First-principles data

Hf3TiO8 (I-42m), neutral H interstitial, 24-atom cell, from the pure elements; DFT-PBE (remark: doubtful: it includes the strain energy of another functional's geometry); E_f: 2.30 eV
Cd1 Hg1 S3 Zn1 (Cm), Se incorporated on the S sublattice (next to 3 Cd and 1 Hg), 1 in 18; DFT-PBE; computed widest band gap in the vicinity of the Fermi level: 0.628 eV; computed energy gap between occupied and unoccupied states: 0.628 eV
ordered Sn0.5Ge0.5S1.25Se0.75 (Cm); PBE+D3 (remark: doubtful); DOS near EF (about ±0.4 eV): 0.122 states/eV per atom
Mo1 Nb3 O8, two-dimensional crystal; optB88-vdW (remark: doubtful: the cell and its end members may not have kept one structure); mixing energy relative to isostructural MoO2 and NbO2 sheets: 3.455 meV per atom
Al6 As3 P1 Sb2 (P1), Ge incorporated on the As sublattice (site 3 of 3), 1 in 6; SevenNet-0+D3(BJ) (machine-learned potential); substitution energy: 1.06 eV
Sn2GeSi (C2/m); PET-OMAD-S (machine-learned potential); GH: 23.41 GPa; polycrystalline Young's modulus (Hill): 61.27 GPa; Poisson's ratio (Hill): 0.309; estimated Vickers hardness (empirical correlation): 3.535 GPa; polycrystalline longitudinal sound velocity: 4.075 km s⁻¹; polycrystalline transverse sound velocity: 2.144 km s⁻¹
PdP2 (palladium diphosphide) (C2/c), (001) facet, 7.5 Å film; DFT-PBE; work function: 4.93 eV
Rb2PtI6 (Fm-3m), Te substituting for I, 1 in 24; DFT-PBEsol; per-atom volume change ΔV/V0: -2.955 %
anti-Ruddlesden–Popper Ca4As2O(100) (I4/mmm), 6.7 Å film; WC (remark: doubtful: it includes the strain energy of another functional's geometry); surface energy γ: 1.12 J m⁻²
Ca2Ti2MnO8 (C2/m); DFT-PBEsol; density: 3.883 g/cm³; mean NN distance: 1.954 Å; unit-cell parameter a: 11.03 Å; unit-cell edge length b: 6.027 Å; length of lattice vector c: 4.921 Å; β angle of the conventional unit cell: 110.2 degrees
ZnCr2Se4 (Fd-3m); DFT-r2SCAN; highest spin magnetic moment among all atomic sites: 3.131 μ_B [measured: ordered moment 3 μB (for Cr, 4.2 K)]
zincblende zinc(II) sulfide(110) (F-43m), 9.5 Å film; HSE06+D3(BJ); computed direct gap Eg,dir: 3.663 eV [measured: ZnS (sphalerite, F-43m): band gap 3.8 eV (p-type)]
Mg2Zn3CdO6 (Cm); DFT-PBE; enthalpy of formation: -1.70 eV per atom
ordered Sc0.5In0.5N(010) (Pmmn), 9.2 Å film; DFT-r2SCAN; mean NN distance: 2.248 Å; extent of the slab's atomic coordinates along the surface normal: 6.941 Å; min. internuclear distance: 2.178 Å
Sn3PtTe8 (P-3m1), (10-10) surface, 11.1 Å film; DFT-r2SCAN; computed bandgap: 0.00 eV
Ge2Sn3SiN8 (Pm), Al substituting for Sn (site 2 of 3), 1 in 6; DFT-PBEsol (remark: doubtful: the moment doesn't fit the electron count, so bands are partly filled on this k-mesh); computed widest band gap in the vicinity of the Fermi level: 1.223 eV; computed energy gap between occupied and unoccupied states: 0.000 eV
Na2Se3 (sodium triselenide) (Cmc21); DFT-PBEsol; enthalpy of formation: -0.65 eV per atom
C1 N1 Zr2(100) (P4/nmm), 4.9 Å film; DFT-PBEsol; mean NN distance: 2.238 Å; extent of the slab's atomic coordinates along the surface normal: 3.226 Å; min. internuclear distance: 2.204 Å
C1 P1 Ti1 W1 (R3m); rVV10; DOS near EF (about ±0.2 eV): 0.520 states/eV per atom; avg. Fermi velocity vF: 3.922 10⁵ m/s
ZrN (zirconium mononitride), (10-10) thin film, about 8 Å thick, with Hf for the outermost Zr; DFT-PBE; DOS near EF (about ±0.2 eV): 0.390 states/eV per atom
As2 Ba1 Zn2 (Pnma); PET-OMat-S (machine-learned potential); enthalpy of formation: -0.67 eV per atom
Ag1 In2 Sn1 (P4/mmm); PW91; DOS near EF (about ±0.2 eV): 0.444 states/eV per atom
Cd8 S3 Se5 Te4 Zn4 (P1); PBE+D3 (remark: doubtful: it includes the strain energy of another functional's geometry); enthalpy of formation: -0.58 eV per atom
As1 Ga2 N1(11-20) (R3m), 3.6 Å film; DFT-r2SCAN (remark: doubtful: it includes the strain energy of another functional's geometry); surface energy γ: 0.23 J m⁻²